Simulation summary

Formula  Case  Functional  d(H–As) at the defect (64-atom host supercell, 1 k-point) [Å]
CuAu-type In0.5Ga0.5As  V_Ga–H_i center, In/Ga ordered on alternating (001) planes (real alloy mostly random), charge state -2, Cs symmetry  HSE06 at r²SCAN's lattice  1.511